DFT results

According to optB88-vdW, a neutral Ag-on-Au antisite (next to 1 Ag and 7 In) in Au3Ag2In4 (space group P3m1) (36-atom cell) has a density of states within about 0.4 eV of the Fermi level of 0.356 states/eV per atom.
At the PBEsol level, a neutral C vacancy in Zr4GaGeC2 (space group P-6m2) (32-atom cell) shows a density of states within about 0.4 eV of the Fermi level of 0.427 states/eV per atom.
At the r2SCAN level, neutral V_{Cu} in orthorhombic Al3Cu2Hf2NiSc (space group Amm2) (supercell of 36 atoms) shows a density of states within about 0.4 eV of the Fermi level of 0.553 states/eV per atom.
According to r²SCAN-L, orthorhombic CrPt3Ru2 (space group Amm2) has a density of states within about 0.4 eV of the Fermi level of 1.122 states/eV per atom.
At the HSE06 level, tetragonal Co4InSe8 (space group I-4m2) shows a density of states within about 0.4 eV of the Fermi level of 0.330 states/eV per atom.
According to r2SCAN, Pb_{In} (site 2 of 4) in trigonal Au3BiIn4Sn (space group P3m1) (substituted fraction x = 1/16) has a density of states within about 0.4 eV of the Fermi level of 0.340 states/eV per atom.
According to vdW-DF, a neutral Te-on-V antisite in VPt2S4Te2 (space group P-1) (36-atom cell) has a density of states within about 0.4 eV of the Fermi level of 0.295 states/eV per atom, a spin polarisation near the Fermi level of 50.08 %, a net spin moment of the cell of 4.777 μB and a largest spin moment on one atom of 1.824 μB.
According to BEEF-vdW, neutral C_{N} (next to 2 Cr and 4 Ti) in monoclinic CCrN4Ti4 (space group C2/m) (supercell of 30 atoms) (remark: not the ground state) has a density of states within about 0.4 eV of the Fermi level of 0.419 states/eV per atom, a spin polarisation near the Fermi level of 0.51 %, a net spin moment of the cell of 4.387 μB and a largest spin moment on one atom of 2.050 μB.
According to HSE06+D3(BJ), I_{Se} (site 2 of 4) in orthorhombic NbSe8W3 (space group Pmm2) (substituted fraction x = 1/16) has a density of states within about 0.4 eV of the Fermi level of 0.177 states/eV per atom.
At the r2SCAN level, neutral N_{C} (site 4 of 6) in triclinic C6NNb2Ti5 (space group P1) (supercell of 28 atoms) shows a density of states within about 0.4 eV of the Fermi level of 0.292 states/eV per atom.
At the r2SCAN level, neutral Mg_{Pt} (next to 4 Mg and 8 Pt) in orthorhombic MgPt3 (space group Cmmm) (supercell of 32 atoms) shows a density of states within about 0.4 eV of the Fermi level of 0.555 states/eV per atom.
According to PBEsol, H substituting for O (3-fold site) in SrCuO2 (space group Cmcm) (1 in 16) has a density of states within about 0.4 eV of the Fermi level of 0.189 states/eV per atom.